Ti-Pt-Cu-In compound Ti2PtCuIn2 (P-6m2, hexagonal) | LDA | formation energy from the elements: -0.37 eV/atom
BaSnS2 (Pm) | PBEsol+D3 | formation energy from the elements: -1.59 eV/atom
Cs2H4AsP (Imm2) | PET-OMat-S+D3(BJ) (machine-learned potential) | formation energy from the elements: -0.30 eV/atom
SnS2 (I4/mcm) | SCAN+rVV10 | formation energy from the elements: -0.25 eV/atom; vs observed: SnS2 (hexagonal, P-3m1): formation enthalpy = -153.6 kJ/mol (298.15 K)
titanium vanadium carbide (Ti3VC2) (R-3m, rhombohedral) | r²SCAN | formation energy from the elements: -0.71 eV/atom
CsAgH2I4 (I422, tetragonal) | GGA-PBEsol | formation energy from the elements: -0.44 eV/atom
Pb5C3Ge2 (I-4m2, tetragonal) | PET-OMat-S (machine-learned potential) | formation energy from the elements: 1.05 eV/atom
manganese iron nitride (MnFe7N2) (I4/mmm, tetragonal) | MS0 (remark: not the ground state; doubtful: it includes the strain energy of another functional's geometry) | formation energy from the elements: 0.00 eV/atom
BaCuZnGa (R3m) | GGA-PBEsol | formation energy from the elements: -0.24 eV/atom
ZrSi4C5 (I-4, tetragonal) | LAK (remark: doubtful: it includes the strain energy of another functional's geometry) | formation energy from the elements: -0.16 eV/atom
PbHg3S2Te2 (R3m, rhombohedral) | r2SCAN+rVV10 | formation energy from the elements: -0.18 eV/atom
Ag2TiF6 (P-31m) | HSE | formation energy from the elements: -2.54 eV/atom
TaNTe (R-3m, rhombohedral) | revTPSS (remark: doubtful: it includes the strain energy of another functional's geometry) | formation energy from the elements: -0.72 eV/atom
hafnium zirconium tin selenide (Hf2ZrSnSe8) (P3m1, trigonal) | LDA (remark: doubtful: it includes the strain energy of another functional's geometry) | formation energy from the elements: -1.07 eV/atom
BaPAs (P21/m, monoclinic) | GGA-PBEsol | formation energy from the elements: -0.77 eV/atom
LaTlSSe (P-6m2, hexagonal) | GGA-PBEsol | formation energy from the elements: -1.44 eV/atom
barium silver gold oxide (Ba2AgAuO4) (C2/m, monoclinic) | OFR2 | formation energy from the elements: -1.54 eV/atom
Mn3W3Si2 (R32) | MS-PBEl | formation energy from the elements: -0.05 eV/atom
TiMnIrSn (F-43m) | HSE | formation energy from the elements: -0.27 eV/atom
PdTeI2 (P21/m) | LDA (remark: doubtful: it includes the strain energy of another functional's geometry) | formation energy from the elements: -0.53 eV/atom
Cd3NCl2I (Pm, monoclinic) | r2SCAN+rVV10 | formation energy from the elements: -0.64 eV/atom
Ba2HFBr2 (P-4m2, tetragonal) | HSE (remark: doubtful: it includes the strain energy of another functional's geometry) | formation energy from the elements: -2.48 eV/atom
AlGeS (R-3m, rhombohedral) | r2SCAN+D3(BJ) | formation energy from the elements: -0.69 eV/atom
Au-Cu compound AuCu (Pm-3m, cubic) | optB88-vdW | formation energy from the elements: -0.05 eV/atom; vs observed: AuCu (AuCu I, P4/mmm): formation enthalpy = -17.9 kJ/mol, or -0.0929 eV/atom (298 K)
barium magnesium bismuth hydride (BaMgBiH) (P3m1, trigonal) | GGA-PBEsol | formation energy from the elements: -0.68 eV/atom
potassium scandium sulfide (KScS2) (P-3m1, trigonal) | HSE | formation energy from the elements: -1.91 eV/atom
SnCSi3 (Cm) | AM05 (remark: doubtful: it includes the strain energy of another functional's geometry) | formation energy from the elements: 0.31 eV/atom
Pt3Pd3Ge2Si (P-6, hexagonal) | r2SCAN+SOC (remark: doubtful: it includes the strain energy of another functional's geometry) | formation energy from the elements: -0.55 eV/atom
Ag-Y-Al compound AgYAl (P63/mmc, hexagonal) | r²SCAN | formation energy from the elements: -0.44 eV/atom
TaVMoRu (P4mm) | HSE | formation energy from the elements: -0.40 eV/atom
Mo-Pt-Zn compound MoPtZn (P4mm, tetragonal) | LDA | formation energy from the elements: -0.24 eV/atom
Mg2LaYPd2Si4 (C222, orthorhombic) | WC (remark: doubtful: it includes the strain energy of another functional's geometry) | formation energy from the elements: -0.78 eV/atom